crystal; symmetry; system; functional; remark; valence band maximum below the vacuum level [eV]
S7SeW4; R3m; 2D form, 2-layer-thick film; rev-vdW-DF2; doubtful; 5.31